A C atom (in CO; bonded to O, and to 3 Mo of the surface) of the adsorbed product of the step W(CO)6 → W(CO)5* + CO* on bare (110)-oriented molybdenum surface (adsorbate coverage of 0.89 per nm²) was studied in r²SCAN on r²SCAN+rVV10 geometries (remark: the product may have lower forms), where its atoms-in-molecules (AIM) charge on C in the ground state equals 0.04 e, its net Bader charge of the core-ionized carbon atom, core-hole charge included equals -0.54 e and its increase in the adsorbate's Bader electron population with the core hole (an overestimate of the charge transfer) equals 1.11.
Within r²SCAN on r²SCAN+rVV10 geometries, a C atom (bonded to 3 H and Si; C-Si 1.89 Å; one of 2 alike) of intact adsorbed SiMe3(NHSiMe3) on Ru(0001), with a quarter layer of O in hcp hollows (2×2) (coverage 0.99 per nm²) is found to have an atoms-in-molecules (AIM) charge on C in the ground state of -0.72 e, a net Bader charge of the core-ionized carbon atom, core-hole charge included of -1.45 e and an increase in the adsorbate's Bader electron population with the core hole (an overestimate of the charge transfer) of 0.36.
Within r²SCAN on r²SCAN+rVV10 geometries, a C atom (bonded to 2 O and C) of intact adsorbed EtCOOH on dehydrated a-SiO₂ (strained, exposed Si sites, 1.4 free OH nm⁻²) (adsorbate coverage of 0.69 per nm²) (remark: one small patch, and a learned potential made the glass; the surface is metastable, as it has a lower form; at best metastable, as a reacted form is lower; less sure, as electrons probably drifted into a level that the hole pulls down) is found to have a net Bader charge of the core-ionized carbon atom, core-hole charge included of 0.45 e and an increase in the adsorbate's Bader electron population with the core hole (an overestimate of the charge transfer) of 0.26.
Within r²SCAN on r²SCAN+rVV10 geometries, a C atom (bonded to O and 2 C, and to Si of the surface) of intact adsorbed acetone on bare CoSi2(111), ending in a Si-Co-Si trilayer (coverage 0.91 per nm²) (remark: a bond of the surface opens) is found to have an atoms-in-molecules (AIM) charge on C in the ground state of -0.14 e, a net Bader charge of the core-ionized carbon atom, core-hole charge included of -0.83 e and an increase in the adsorbate's Bader electron population with the core hole (an overestimate of the charge transfer) of 0.49.
A C atom (in C2H6Al; bonded to 3 H and Al, and to Al of the surface) of reacted AlMe3 (split into C2H6Al (on Al and O) and CH3 (on Al)) on bare amorphous Al₂O₃ substrate (adsorbate coverage of 0.90 per nm²) was studied in r²SCAN on r²SCAN+rVV10 geometries (remark: one small patch, and a learned potential made the glass; other products may be lower), where its atoms-in-molecules (AIM) charge on C in the ground state equals -0.90 e, its net Bader charge of the core-ionized carbon atom, core-hole charge included equals -1.48 e and its increase in the adsorbate's Bader electron population with the core hole (an overestimate of the charge transfer) equals 0.15.
Within r²SCAN on r²SCAN+rVV10 geometries, a C atom (bonded to 3 H and C; one of 3 alike) of intact adsorbed GaEt3 on bare TiN(100) (coverage 0.86 per nm²) is found to have an atoms-in-molecules (AIM) charge on C in the ground state of -0.01 e and an initial-state C 1s CLS range over like atoms (max − min) of 0.22 eV.
A C atom (in C10H9Co2O4; bonded to O and Co, and to 2 Ru and Al of the surface) of reacted dicobalt hexacarbonyl tert-butylacetylene (split into C10H9Co2O4 (on Al and Ru), 2 × CO (on Ru) and H (on Ru)) on bare RuAl(110) surface (adsorbate coverage of 1.00 per nm²) was studied in r²SCAN on r²SCAN+rVV10 geometries (remark: other products may be lower), where its atoms-in-molecules (AIM) charge on C in the ground state equals 0.40 e, its net Bader charge of the core-ionized carbon atom, core-hole charge included equals -0.26 e and its increase in the adsorbate's Bader electron population with the core hole (an overestimate of the charge transfer) equals 1.05.
Within r²SCAN on r²SCAN+rVV10 geometries, a C atom (bonded to 2 N, and to Cu of the surface) of intact adsorbed 1,3-dimethylimidazol-2-ylidene on bare (111)-oriented copper surface (adsorbate coverage of 1.14 per nm²) is found to have an atoms-in-molecules (AIM) charge on C in the ground state of 0.81 e, a net Bader charge of the core-ionized carbon atom, core-hole charge included of -0.14 e and an increase in the adsorbate's Bader electron population with the core hole (an overestimate of the charge transfer) of 0.84.
Within r2SCAN, a H–O defect pair (Hᵢ–Oᵢ) in 4H-SiC (space group P6₃mc) (polytype 4H, defect charge +1, C position with 4-fold Si coordination at 1.88-1.90 Å) is found to have a Bader effective charge of an individual C atom at a distance of 0.8 Å from the defect center of -0.83 e, a Bader effective charge of an individual Si atom at a distance of 1.6 Å from the defect center of 2.82 e, an average net Bader charge of 2 silicon atoms at a distance of 2.3 Å from the defect centre of 2.75 e, an average net Bader charge of 2 carbon atoms at a distance of 2.5 Å from the defect centre of -2.71 e, a Bader effective charge of an individual Si atom at a distance of 2.6 Å from the defect center of 2.82 e and an average net Bader charge of 3 carbon atoms at a distance of 3.0 Å from the defect centre of -2.73 e.
A C atom (in C6H18HfN3; bonded to 3 H and N; one of 6 alike) of the adsorbed product of the step O-H* + Hf(NMe2)4 → O-Hf(NMe2)3* + HNMe2 on hydroxylated MgO(111) substrate with 13.1 × 10¹⁴ bridging OH groups/cm² (adsorbate coverage of 1.09 per nm²) was studied in r²SCAN on r²SCAN+rVV10 geometries (remark: the product may have lower forms), where its atoms-in-molecules (AIM) charge on C in the ground state equals 0.38 e, its net Bader charge of the core-ionized carbon atom, core-hole charge included equals -0.75 e, its increase in the adsorbate's Bader electron population with the core hole (an overestimate of the charge transfer) equals 0.13 and its initial-state C 1s CLS range over like atoms (max − min) equals 0.44 eV.
Within r²SCAN on r²SCAN+rVV10 geometries, a C atom (in C4H8O; bonded to H, O and C, and to N of the surface) of reacted butanal (turned into C4H10NO (with NH2 from the slab, on Si)) on β-Si₃N₄ (0001) with surface densities of 6.0 nm⁻² for NH₂ and 6.0 nm⁻² for NH (adsorbate coverage of 0.67 per nm²) (remark: other products may be lower) is found to have an atoms-in-molecules (AIM) charge on C in the ground state of 0.92 e, a net Bader charge of the core-ionized carbon atom, core-hole charge included of -0.20 e and an increase in the adsorbate's Bader electron population with the core hole (an overestimate of the charge transfer) of 0.66.
Within r²SCAN on r²SCAN+rVV10 geometries, a C atom (in CO2; bonded to 2 O, and to O of the surface) of reacted CO2 (turned into CHO3 (with OH from the slab, on Hf)) on hydroxylated monoclinic HfO₂(-111) surface (2.3 terminal OH/nm², 2.3 bridging OH/nm²) (adsorbate coverage of 0.76 per nm²) (remark: other products may be lower) is found to have an atoms-in-molecules (AIM) charge on C in the ground state of 2.33 e.